## α-quartz O2Si, Al at the Si position neighboring Mg at the Si position (Al_Si–Mg_Si), ground-state configuration in each charge state
DD-r²SCAN results
remark: the pair may not be bound; not checked against measurements
relaxation volume (charge -2, Fermi level at the valence band top): 24.5 Å³
relaxation volume (charge -2, Fermi level at the conduction band bottom): -16.8 Å³

## reaction Ti(CH3)2Cp2* → Ti(CH2)(CH3)Cp2* + H* on Si-terminated C54-TiSi2(111) precovered with 2.8 (Cp) per nm², supercell area of 1.82 nm²
RPBE//rev-vdW-DF2 results
remark: the layer rearranges into a higher form than its reference, and a lower one may exist; any barrier to entering the layer is left out
energy of the transition state relative to the gas-phase reactant: 2.49 eV

## gas-phase dissociative ionization e⁻ + CoCp(CO)(py) → CoCp(CO)⁺ + pyridine + 2 e⁻, py: pyridine
PBE0-D3(BJ)//ωB97X-D3(BJ) results
remark: not checked against measurements; a ground state's spin is unsure
thermochemical threshold energy at 0 K: 7.89 eV

## aqueous-phase Si-H cleavage reaction between HF and the SiH(SiH3)2-H cluster representing silicon, 2 additional explicit water molecules, 1 M etchant, direct pathway without an adduct, not the lowest path found
LC-ωPBE-D3(BJ)/SMD//B3LYP-D4 results
remark: this method missed its lab check
Gibbs energy barrier at 25 °C (largest rise from the reactants or any minimum reached first): 135.4 kJ/mol

## one adsorbed Zr atom on an Ru(10-10) substrate
transition-state theory on PBEsol results
remark: the same calculation in r2SCAN+rVV10 missed its lab check on barriers
rate per path of hopping in the second easiest direction (25 °C): 1.8e-09 s⁻¹
rate per path of hopping in the second easiest direction (100 °C): 2.5e-05 s⁻¹
rate per path of hopping in the second easiest direction (250 °C): 1.3 s⁻¹
rate per path of hopping in the second easiest direction (400 °C): 570 s⁻¹

## amorphous Ga-Zn-O with Ga:Zn = 1:1, O atom (bonded to 2 Ga and 2 Zn; 4.00 Å from the defect) at interstitial H (charge +1; as a hydroxyl; nearest metals Zn at 2.4 Å, Zn at 2.5 Å, Zn at 2.5 Å, Ga at 3.0 Å and Zn at 3.0 Å)
LAK on r²SCAN geometries results
remark: such values missed their lab check; a learned potential made the glass
quadrupole coupling C_Q of ¹⁷O: 1.31 MHz

## pentakis(dimethylamino)tantalum(V) adsorbed on clean tantalum(110), molecular adsorption, coverage 0.81 nm⁻²
rev-vdW-DF2 results
remark: the same calculation in r2SCAN+rVV10 missed its lab check; partly dissociated, with a bond stretched by over 18%; at best metastable, as a reacted form is lower in r2SCAN+rVV10
adsorption energy (negative if bound): -1.55 eV

## sulfur diffusion along the (001) Σ5 twist boundary in fcc Cu
PBEsol results
remark: the same calculation in r2SCAN missed its lab check
energy of the substitutional S above the most stable state of S there: 0.00 eV
energy of the pair of substitutional S and a vacancy on Cu sites above the most stable state of S there: 0.32 eV
energy of the S interstitial or interstitialcy above the most stable state of S there: 0.22 eV